DFT results

DFT-LDA gives the (001) surface of TiNiAl2 (space group Cmcm) (15.6 Å film) an electronic DOS in a window of about ±0.2 eV centered on the Fermi energy of 0.772 states/eV per atom.
HSEsol predicts that a 2D sheet of MoVS3Se (space group Cm) (1L) has an electronic DOS in a window of about ±0.2 eV centered on the Fermi energy of 0.326 states/eV per atom.
HSEsol predicts that a (110) slab of Ag3Al7 (space group C2/m) (11.5 Å slab) has an electronic DOS in a window of about ±0.2 eV centered on the Fermi energy of 0.309 states/eV per atom.
vdW-DF-cx gives the (100) surface of LaNi2SnP (space group P4/nmm) (6.4 Å film) an electronic DOS in a window of about ±0.2 eV centered on the Fermi energy of 0.607 states/eV per atom.
HSEsol gives a (110) slab of Ti5Rh4Pt (space group P4/mmm) (8.2 Å slab) an electronic DOS in a window of about ±0.2 eV centered on the Fermi energy of 0.687 states/eV per atom.
DFT (PBEsol) predicts that LaAg4Al2 (space group I4/mmm) has an electronic DOS in a window of about ±0.2 eV centered on the Fermi energy of 0.397 states/eV per atom, a polycrystalline shear modulus in the Voigt-Reuss-Hill approximation of 36.04 GPa, a VRH Young's modulus of 96.38 GPa, a c11 of 157.7 GPa, a c12 of 84.74 GPa and a c13 of 52.23 GPa.
vdW-DF3-opt2 predicts that a (100) slab of LaAgCuGe2 (space group I-4m2) (6.4 Å slab) (remark: doubtful) has an electronic DOS in a window of about ±0.2 eV centered on the Fermi energy of 0.540 states/eV per atom.
optB86b-vdW gives VRh8 (space group I4/mmm) an electronic DOS in a window of about ±0.2 eV centered on the Fermi energy of 1.111 states/eV per atom.
DFT (PBEsol) gives a (100) slab of Rh4Ni5 (≈8-Å-thick layer, film plane {110} in the underlying cubic frame, outermost Ni exchanged for Co) an electronic DOS in a window of about ±0.2 eV centered on the Fermi energy of 1.759 states/eV per atom, a spin polarization ratio near the Fermi energy of -28.72 % and a maximum site-projected spin moment of 2.036 μB.
MGGAC gives the (10-10) surface of NiZn2Al6 (space group P-62m) (17.9 Å film) (remark: doubtful: the k-mesh, or the interpolation on it, may be too coarse) an electronic DOS in a window of about ±0.2 eV centered on the Fermi energy of 0.274 states/eV per atom.
HSEsol gives a (100) slab of SrFeB (space group P4/nmm) (5.5 Å slab) an electronic DOS in a window of about ±0.2 eV centered on the Fermi energy of 0.317 states/eV per atom, a spin polarization ratio near the Fermi energy of 34.63 % and a maximum site-projected spin moment of 2.324 μB.
DFT (PBEsol) gives a (11-20) slab of NiAuIn2 (space group P-3m1) (4.2 Å slab) an electronic DOS in a window of about ±0.2 eV centered on the Fermi energy of 0.588 states/eV per atom.
r2SCAN+SOC predicts that Mg5In (space group R32) has an electronic DOS in a window of about ±0.2 eV centered on the Fermi energy of 0.405 states/eV per atom.
DFT (PBEsol) predicts that a (100) slab of Ta4Ga2N (space group Pbam) (3.6 Å slab) has an electronic DOS in a window of about ±0.2 eV centered on the Fermi energy of 1.167 states/eV per atom.
DFT (PBEsol) predicts that a (001) slab of Hf2NiGe2 (space group C2/m) (8.5 Å slab) has an electronic DOS in a window of about ±0.2 eV centered on the Fermi energy of 0.975 states/eV per atom.
DFT (PBEsol) gives the (100) surface of HfPdCu (space group I4mm) (8.4 Å film) an electronic DOS in a window of about ±0.2 eV centered on the Fermi energy of 0.740 states/eV per atom.
mTASK gives a (001) slab of Pd2Al (space group Pnma) (7.8 Å slab) an electronic DOS in a window of about ±0.2 eV centered on the Fermi energy of 0.310 states/eV per atom.
MS-PBEl gives a (010) slab of Sr4Ag (space group Fdd2) (11.3 Å slab) an electronic DOS in a window of about ±0.2 eV centered on the Fermi energy of 0.986 states/eV per atom.
r2SCAN+D3(BJ) predicts that a (001) slab of Ti8ZnSb2 (space group C2/m) (19.1 Å slab) has an electronic DOS in a window of about ±0.2 eV centered on the Fermi energy of 1.171 states/eV per atom.
DFT (PBEsol) predicts that PtCuGa4 (space group P4/mmm) has an electronic DOS in a window of about ±0.2 eV centered on the Fermi energy of 0.323 states/eV per atom.
r2SCAN meta-GGA gives the (0001) surface of HfSi2 (space group P6222) (11.3 Å film) (remark: doubtful) an electronic DOS in a window of about ±0.2 eV centered on the Fermi energy of 0.372 states/eV per atom.
r2SCAN meta-GGA predicts that Ni2Zr3Ge4 (space group C2/m) has an electronic DOS in a window of about ±0.2 eV centered on the Fermi energy of 0.472 states/eV per atom.
vdW-DF2 predicts that a (001) slab of ε-Cu3Sn (space group Pmmn) (4.8 Å slab) (remark: doubtful) has an electronic DOS in a window of about ±0.2 eV centered on the Fermi energy of 0.344 states/eV per atom.
PBEsol+SOC gives a (10-11) slab of Co (space group P6/mmm) (9.8 Å slab) an electronic DOS in a window of about ±0.2 eV centered on the Fermi energy of 1.062 states/eV per atom, a maximum site-projected spin moment of 1.849 μB and a magnitude of the largest atomic orbital magnetic moment of 0.105 μB.